Simulation summary

## OZn, substitutional Au on the Zn site (AuZn), charge 0, spin 1/2, about Cs symmetry, nucleus: Zn with 4 O at 1.95 to 2.02 Å, 2.97 Å from the atom with the most spin, mean of 2 alike
HSE results
remark: the isotropic part lacks core polarization
zinc-67 hyperfine interaction along the principal axis of weakest coupling: -6.19 MHz
intermediate-magnitude principal value of the ⁶⁷Zn hyperfine tensor: -7.03 MHz
⁶⁷Zn HFC tensor eigenvalue of greatest magnitude: -8.39 MHz